Calculated properties

formula; space group; functional; remark; E_f [eV per atom]
Rh2BiPS2; P21; WC; doubtful: it includes the strain energy of another functional's geometry; -0.54
AgGaOS; P2₁/c, No. 14; vdW-DF2; doubtful: it includes the strain energy of another functional's geometry; -0.90
ordered In₀.₅Ga₀.₅P; Cm, No. 8; PBEsol+D3(BJ); doubtful: it includes the strain energy of another functional's geometry; -0.23
Ni₃Fe₄Cu; Cmmm, No. 65; r²SCAN; -; -0.05